Computed values

Formula  Case  Functional  Remark  Cu 2p3/2 binding energy (referenced to the Fermi level, calibrated to one measured line) [eV]  XPS chemical shift of Cu 2p3/2 from the substrate component [eV]
bare Cu(111) slab  surface Cu atom (bonded to 9 Cu, and to I of the adsorbate; level with the adsorbate-free surface's top heavy atom; one of 8 alike) beside reacted GaI3 (split into GaI (on Cu) and 2 × I (on Cu)), areal coverage of 1.14 per square nanometer  RPBE ΔSCF on r2SCAN+rVV10 geometries  its lab check passed, but had no case like this; other products may be lower  932.70  -0.11